* Ru(Me-amd)2(CO)2 adsorbed on Ru(10-15) precovered with 1.8 Me-amd per nm², 1.69 nm² cell, Me-amd: N,N'-dimethylacetamidinate: optB88-vdW//rev-vdW-DF2 (remark: the same calculation in rev-vdW-DF2 missed its lab check on clean surfaces; an adsorbed state may be short-lived; it binds differently on the clean surface) adsorption energy difference from the bare surface (positive if weaker) 1.45 eV
* CH3OH adsorbed on Mo(110) precovered with 2.3 (EtCp) per nm², 1.75 nm² cell: r²SCAN+rVV10//rev-vdW-DF2 (remark: the same calculation in rev-vdW-DF2 missed its lab check on clean surfaces; the clean surface's cell may differ in width; it binds differently on the clean surface) adsorption energy difference from the bare surface (positive if weaker) 0.43 eV